Q: What does PET-OMAD-S (machine-learned potential) give for a neutral S-on-W antisite (3-fold site) in S5 Te3 V2 W2 in #6 (24-atom cell, from the pure elements) (remark: doubtful: it includes the strain energy of another functional's geometry)?
A: The formation enthalpy is 3.16 eV.

Q: What does MACE-MPA-0 (machine-learned potential) give for a neutral Pt vacancy (next to 2 Ga, 8 Pt and 2 Y) in Ga1 Pt6 Y1 in #123 (32-atom cell, from the pure elements)?
A: The formation enthalpy is 1.27 eV.

Task: estimate the MACE-MPA-0 (machine-learned potential) result for a neutral Si vacancy in Ca1 Ga2 N4 Si1 in #121 (32-atom cell, from the pure elements).
Answer: formation enthalpy 9.93 eV

Q: What does r2SCAN+rVV10 give for a neutral vanadium vacancy (4-fold site) in Al2 Mn2 V3 in #166 (28-atom cell, from the pure elements) (remark: doubtful: the cells may be in different spin or electronic states, so their differences needn't come from the stated change)?
A: The formation enthalpy is 1.39 eV.

Q: What does r2SCAN give for a neutral In vacancy (site 2 of 3) in As2 In3 P1 in #4 (24-atom cell, from the pure elements)?
A: The formation enthalpy is 4.25 eV.

Task: estimate the PET-OMat-S (machine-learned potential) result for a neutral Co self-interstitial in half-Heusler NbCoGe (48-atom cell, from the pure elements).
Answer: formation enthalpy 1.00 eV

Task: estimate the PET-OMat-S (machine-learned potential) result for a neutral Co vacancy in Co1 Mo1 Nb1 Ti1 in #216 (32-atom cell, from the pure elements).
Answer: formation enthalpy 2.48 eV

Q: What does optPBE-vdW give for a neutral Si-on-Co antisite (6-fold site) in Co7 Ge3 Si3 Zr4 in #160 (34-atom cell, from the pure elements) (remark: doubtful: it includes the strain energy of another functional's geometry)?
A: The formation enthalpy is 3.22 eV.

Task: estimate the PET-OMat-S (machine-learned potential) result for a neutral Ti vacancy in Pt1 S3 Se1 Ti1 in #8 (36-atom cell, from the pure elements) (remark: doubtful: it includes the strain energy of another functional's geometry).
Answer: formation enthalpy 5.32 eV

Task: estimate the r2SCAN result for a neutral Sc-on-Ru antisite in Co1 Ru3 Sc2 in #166 (24-atom cell, from the pure elements).
Answer: formation enthalpy 0.40 eV

Q: What does MACE-MPA-0 (machine-learned potential) give for a neutral Co vacancy in Co4 Cr1 in #12 (30-atom cell, Co-rich)?
A: The formation enthalpy is 1.92 eV.

Task: estimate the r2SCAN+D3(BJ) result for a neutral In-on-Al antisite in Al1 In1 Li2 Se4 in #121 (40-atom cell, from the pure elements) (remark: doubtful: it includes the strain energy of another functional's geometry).
Answer: formation enthalpy 0.81 eV

Q: What does PBEsol give for a neutral In vacancy (site 4 of 4) in Al1 Ga2 In4 P7 in #160 (42-atom cell, from the pure elements) (remark: doubtful)?
A: The formation enthalpy is 3.84 eV.

Task: estimate the optB88-vdW result for a neutral C-on-S antisite in C1 S1 Y2 in #166 (28-atom cell, from the pure elements) (remark: doubtful: it includes the strain energy of another functional's geometry).
Answer: formation enthalpy 6.26 eV

Task: estimate the PBEsol result for a neutral Mg vacancy (site 1 of 3) in Bi1 Mg5 Rh6 in #12 (36-atom cell, from the pure elements).
Answer: formation enthalpy 3.26 eV

Q: What does MACE-MPA-0 (machine-learned potential) give for a neutral Pt vacancy in Pd3 Pt3 Zn1 in #176 (28-atom cell, from the pure elements)?
A: The formation enthalpy is 1.00 eV.